Crystal & Space group & Theory & Result \\
\hline
C12H12N2O2S2Zn & Fdd2 & HSE06 & computed band gap 3.08 eV \\
trigonal Zr$_{10}$BSb$_{6}$ & P$\bar{3}$1m & r²SCAN & volume 21.2 Å³ per atom \\
Mn4BiSb3 & Pmm2 & r²SCAN & volume 22.3 Å³ per atom \\
trigonal Ac$_{3}$CuAl$_{2}$O$_{9}$ & P$\bar{3}$m1 & r²SCAN & magnetic moment 0.00 μB per atom \\